{"formula": "ordered W0.5Mo0.5B2", "sg": "P-3m1", "case": "(0001) in-plane biaxial strain of +1.2%", "xc": "DFT (PBEsol)", "relative change in the (0001) interplanar spacing [%]": -0.565}